Simulation summary

With r2SCAN meta-GGA, we obtain for the hafnium gallium nitride Hf2GaN [P63/mmc] a shear modulus of 112 GPa and a Young's modulus of 276 GPa.
With r2SCAN meta-GGA, we obtain for the magnesium zinc oxide Mg4Zn3O7 [P63] a shear modulus of 47 GPa and a Young's modulus of 126 GPa.
With r2SCAN meta-GGA, we obtain for the cadmium gold oxide Cd2Au2O7 [Imma] a shear modulus of 74 GPa and a Young's modulus of 195 GPa.
Calculations on the lutetium manganese phosphide LuMnP [Pnma] with r2SCAN meta-GGA yield a shear modulus of 84 GPa and a Young's modulus of 201 GPa.